Computed values

## orthorhombic Co$_5$RuTaTi [Pmm2, No. 25], neutral V$_{Co}$ center (site 5 of 5), 32-atom cell
r2SCAN+rVV10 results
density of states within about 0.4 eV of the Fermi level: 0.748 states/eV per atom
spin polarisation near the Fermi level: -70.07 %
net spin moment of the cell: 20.17 μB
largest spin moment on one atom: 1.627 μB

## MgAg11Bi4Se16 [I-4m2]
r²SCAN results
lattice constant a: 8.640 Å
lattice constant c: 24.37 Å

## tetragonal VGeO$_4$ [I4$_1$md, No. 109]
LAK results
largest spin moment on one atom: 1.020 μB

## V2FeGa [Ama2], neutral V-on-Fe antisite, 32-atom cell, from the pure elements
GGA-PBEsol results
formation energy: 0.24 eV

## monoclinic Al$_2$GaIn$_3$Sb$_6$ [P2, No. 3], Hg$_{In}$ center (site 1 of 2), 1 in 6
MS-PBEl results
remark: doubtful: it includes the strain energy of another functional's geometry
substitution energy: 0.59 eV

## rhombohedral AuPd$_3$Ca$_2$ [R$\bar{3}$m, No. 166], neutral C$_{i}$ center, 24-atom cell
HSE results
density of states within about 0.4 eV of the Fermi level: 0.286 states/eV per atom

## cubic Zn$_7$Pd [Fm$\bar{3}$m, No. 225], Al$_{Zn}$ center (next to 12 Zn), 1 in 28
GGA-PBEsol results
density of states within about 0.4 eV of the Fermi level: 0.283 states/eV per atom

## (110) cubic GaCoMnNb surface [F$\bar{4}$3m, No. 216], 8.3 Å film
GGA-PBEsol results
mean distance to the nearest neighbour: 2.469 Å
distance between the film's outermost nuclei: 6.433 Å
shortest distance between two atoms: 2.413 Å